Relaxed structures from a DFT study of the gas-phase protolysis SiH(CH3)2(OH) + H2O → SiH(CH3)(OH)2 + CH4

They can include metastable forms and fragments. Learned potentials proposed many of the starting structures.

A free molecule (2 C, 8 H, 1 O and 1 Si atoms, singlet), relaxed in ωB97X-D3(BJ):
12
pbc="F F F"
C -1.34 -0.281 0.96
H -1.965 -0.792 0.21
H -1.026 -1.025 1.709
H -1.962 0.474 1.465
Si 0.136 0.505 0.151
H 0.97 1.214 1.169
C 1.206 -0.765 -0.701
H 1.606 -1.487 0.03
H 2.064 -0.295 -1.209
H 0.628 -1.324 -1.454
O -0.472 1.607 -0.932
H 0.156 2.168 -1.395

A free molecule (1 C, 6 H, 2 O and 1 Si atoms, singlet), relaxed in ωB97X-D3(BJ):
10
pbc="F F F"
C 1.228 -0.506 -0.28
H 1.235 -1.508 -0.736
H 1.557 0.214 -1.047
H 1.959 -0.493 0.543
Si -0.469 -0.083 0.335
H -0.955 -1.012 1.385
O -0.525 1.392 1.074
H -0.198 2.148 0.578
O -1.444 -0.144 -0.996
H -2.386 -0.01 -0.856
